Calculated properties

barium palladium fluoride (BaPd2F8) (space group C2/m, monoclinic) by r2SCAN → largest spin magnetic moment in an atom-centered sphere 0.53 μ_B